DFT results

zirconium molybdenum telluride Zr2MoTe6 (C2/m) by rev-vdW-DF2 → heat of formation -0.58 eV per atom